Computed values

| Crystal | Symmetry | Theory | Result |
|---|---|---|---|
| TlMnGaSe₃ | P2₁/m, No. 11 | r²SCAN+rVV10 | nearest neighbours (Ga–Se) 2.32 Å; nearest neighbours (Mn–Se) 2.50 Å; nearest neighbours (Tl–Se) 3.04 Å |
| Sr₂Zn₅Ge₃ | Ibam, No. 72 | r2SCAN meta-GGA | nearest neighbours (Zn–Ge) 2.53 Å; nearest neighbours (Sr–Ge) 3.27 Å |
| ScZr₂B₆ | P6/mmm, No. 191 | r2SCAN meta-GGA | nearest neighbours (B–B) 1.82 Å; nearest neighbours (Sc–B) 2.54 Å; nearest neighbours (Zr–B) 2.54 Å |
| LaIr12B6 | R-3m | r2SCAN meta-GGA | nearest neighbours (Ir–B) 2.21 Å; nearest neighbours (La–Ir) 3.31 Å |
| Mg₇Rh₃ | C2/m, No. 12 | r2SCAN meta-GGA | nearest neighbours (Mg–Rh) 2.59 Å |
| La₆IrAu₂ | P2₁/c, No. 14 | r2SCAN meta-GGA | nearest neighbours (La–Ir) 2.80 Å; nearest neighbours (La–Au) 3.08 Å |
| Rb3Tl3GeI8 | R-3m | r²SCAN+rVV10 | nearest neighbours (Ge–I) 3.05 Å; nearest neighbours (Tl–I) 3.48 Å; nearest neighbours (Rb–I) 3.58 Å |
| PtCu₂Au₂ | Cmmm, No. 65 | r2SCAN meta-GGA | nearest neighbours (Pt–Cu) 2.62 Å; nearest neighbours (Cu–Au) 2.69 Å |